Simulation summary

TaMnRuGa in F-43m, no. 216 by PET-OMat-S (machine-learned potential) -> lowest optical-branch frequency at the BZ center (negative for an imaginary mode) 162.2 cm⁻¹
Sc2PtSn in P21/m, no. 11 by DFT-PBEsol -> lowest optical-branch frequency at the BZ center (negative for an imaginary mode) 73.11 cm⁻¹